Calculated properties

[DD-PBE0] K2HgTe (space group Fm-3m): theoretical minimum direct band gap = 2.486 eV
[DFT (PBEsol)] NaCl-type SnSb: bulk modulus B0 = 60 GPa
[DFT (PBEsol)] 1T-PtTe₂, +2.25% shear, axes [11̄00] and [112̄0]: density of states N(E) averaged over approximately EF ± 0.2 eV = 0.419 states/eV per atom, mean carrier speed at the Fermi energy = 5.808 10⁵ m/s, total energy per atom referenced to zero strain = 2.197 meV per atom, stress in shear = 1.252 GPa
[DFT (PBEsol)] TiCo5 (space group P-62m): mean atomic volume = 10.9 Å³/atom
[MACE-MPA-0 (machine-learned potential)] tetragonal NaHgSbO₄ (space group I4̄, #82) (remark: doubtful: it relaxed to a cell whose proportions differ from the given one's by over 8%; without LO-TO splitting): highest Γ-point phonon frequency = 683 cm⁻¹
[vdW-DF2] trigonal In₂GaTe₃ (space group P3̄m1, #164), under biaxial strain of -1% in the (0001) plane: density of states N(E) averaged over approximately EF ± 0.2 eV = 0.467 states/eV per atom, mean in-plane stress σ∥ (positive = tensile) = -0.516 GPa
[HSE06 hybrid DFT] B2In2PAs3 (space group Cm): mean atomic volume = 19.9 Å³/atom
[DFT (PBEsol)] rhombohedral CaPdAgGa (space group R3m, #160) (remark: without LO-TO splitting): highest Γ-point phonon frequency = 202 cm⁻¹
[r2SCAN meta-GGA] rhombohedral Ga₄Al₃PAs₆ (space group R3m, #160), +1.5% [0001] uniaxial strain: mean atomic volume = 22.7 Å³/atom
[HSE06+BSE] ilmenite-type MgSiO₃: refractive index at 589 nm including excitonic effects = 1.772 [experiment: MgSiO3 (clinoenstatite, P21/c): refractive index = 1.66 (at 589 nm)]
[SevenNet-l3i5 (machine-learned potential)] B19 TiPd (space group Pmma, #51), +3.38% shear, axes [001] and [100]: lowest zone-center optical phonon frequency (negative if imaginary) = 68.16 cm⁻¹
[r2SCAN meta-GGA] Mn2Ge (space group P63/mmc), -0.5% biaxial strain in the (0001) plane: lattice parameter a = 4.225 Å, c = 5.290 Å, theoretical density = 7.413 g cm⁻³, mean NN distance = 2.508 Å, shortest Ge–X distance (X in the first shell) = 2.439 Å, maximum first-shell bond length around germanium = 2.775 Å
[r2SCAN+SOC] Ti3NbGa2N2 (space group P3m1): E_form = -1.21 eV atom⁻¹
[PBEsol+SOC] tetragonal Hf₄RhZn (space group P4/mmm, #123): density of states N(E) averaged over approximately EF ± 0.4 eV = 0.673 states/eV per atom
[LAK] trigonal TaW₄Ru (space group P3̄m1, #164): E_form = -0.01 eV atom⁻¹
[HSE06 hybrid DFT] monoclinic ordered InP₀.₅Sb₀.₅ (space group C2/m, #12): density of states N(E) averaged over approximately EF ± 0.2 eV = 0.373 states/eV per atom, mean carrier speed at the Fermi energy = 9.439 10⁵ m/s